Simulation summary

crystal, system, theory, remark, magnitude of the difference between its faces' vacuum levels [eV]
"m-ZrO₂ (100) slab in vacuum (P21/c, 6 cation layers)", with 2 NH3 taken up on each face per 28 Å² cell, LDA on r²SCAN+rVV10 geometries, not checked against measurements; sensitive to the arrangement of H, 0.00